With DFT-r2SCAN, we obtain for tetragonal Ag₈Ge in I4/mmm, #139 an optical reflectivity R at 450 nm of 74 %, an optical reflectivity R at 550 nm of 78 %, an optical reflectivity R at 633 nm of 82 % and an optical reflectivity R at 650 nm of 83 %.

With DFT-r2SCAN, we obtain for MgZr8 in I4/mmm an optical reflectivity R at 450 nm of 56 %, an optical reflectivity R at 550 nm of 56 %, an optical reflectivity R at 633 nm of 59 % and an optical reflectivity R at 650 nm of 60 %.